Computed values

When a freestanding sheet of Br1 Lu1 O1 (two monolayers in the same orientation, bromine above lutetium) is calculated with HISS+SOC, the CBM depth below vacuum is 2.80 eV. When a freestanding sheet of Ni1 O2 is calculated with DFT (LDA), the CBM depth below vacuum is 7.03 eV. When a freestanding sheet of Sc2 Se3 (two monolayers in the same orientation, selenium above selenium) is calculated with WC, the CBM depth below vacuum is 4.95 eV. When a freestanding sheet of Ga1 Se1 (bilayer, 180° twist, Se above subsurface Se) is calculated with rev-vdW-DF2, the CBM depth below vacuum is 4.43 eV. We ran r2SCAN+D3(BJ) on a freestanding sheet of Br2 Cd1 (bilayer, one layer rotated by 180°, Br directly above Cd) and found that its CBM depth below vacuum is 3.86 eV. When a freestanding sheet of H1 I1 Se1 Zr1 (bilayer, one layer rotated by 180°, Se directly above I) is calculated with DFT (r2SCAN) (remark: doubtful), the CBM depth below vacuum is 2.57 eV. When a freestanding sheet of As1 Ga1 Si1 Te1 (bilayer, one layer rotated by 180°, Te directly above As) is calculated with HSE12 (remark: doubtful), the CBM depth below vacuum is 4.37 eV. We ran LDA+SOC on a freestanding sheet of At2 Sn1 (two monolayers in the same orientation, astatine above tin) and found that its CBM depth below vacuum is 4.23 eV. We ran DFT (r2SCAN) on a freestanding sheet of Mg1 O6 Si2 Sn1 (two monolayers in the same orientation, tin above silicon) (remark: doubtful) and found that its CBM depth below vacuum is 0.62 eV. We ran SCAN+rVV10 on a sheet of PbAt2 (two layers, parallel, At over a deeper At) and found that its CBM depth below vacuum is 3.95 eV. We ran SCAN on a sheet of Ag2BrI (two layers, turned 180°, I over Br) (remark: doubtful) and found that its CBM depth below vacuum is 4.77 eV. We ran r2SCAN+D3(BJ) on a freestanding sheet of F1 I2 La1 (bilayer, one layer rotated by 180°, I directly above F) and found that its CBM depth below vacuum is 3.69 eV. When a freestanding sheet of ordered Ga0.5Al0.5Se0.5S0.5 is calculated with PBEsol+D3(BJ) (remark: doubtful), the CBM depth below vacuum is 3.63 eV. When a sheet of Ga2TeSe (two layers, turned 180°, Se over a hollow) is calculated with DFT (LDA) (remark: doubtful), the CBM depth below vacuum is 4.18 eV. When a freestanding sheet of H2 S2 Sr1 (two monolayers in the same orientation, hydrogen above sulfur) is calculated with PBEsol+D3(BJ), the CBM depth below vacuum is 1.43 eV. We ran HSEsol on a freestanding sheet of P1 Si1 and found that its CBM depth below vacuum is 4.38 eV. We ran r2SCAN+D4 on a sheet of Mg2Ga2S5 (two layers, parallel, S over S) and found that its CBM depth below vacuum is 3.85 eV. We ran HSE12s on a freestanding sheet of S2 Si1 (two monolayers in the same orientation, sulfur above sulfur) and found that its CBM depth below vacuum is 4.86 eV. We ran HSE06+D3 on a freestanding sheet of Bi2 Po2 S1 (two monolayers in the same orientation, polonium above bismuth) and found that its CBM depth below vacuum is 4.29 eV. When a sheet of HfSSe (two layers, turned 180°, Se over S) is calculated with r2SCAN+D3(BJ) (remark: doubtful), the CBM depth below vacuum is 4.96 eV. We ran DFT (LDA) on a sheet of CaTlSCl (two layers, parallel, Tl over Ca) (remark: doubtful) and found that its CBM depth below vacuum is 6.13 eV. We ran DFT (LDA) on a freestanding sheet of Se1 Te2 (two monolayers in the same orientation, tellurium above tellurium) (remark: doubtful: a label or description may not fit the structure that was computed) and found that its CBM depth below vacuum is 5.40 eV. When a freestanding sheet of S2 Sb2 Te1 (two monolayers in the same orientation, sulfur above antimony) is calculated with DFT (LDA), the CBM depth below vacuum is 5.11 eV.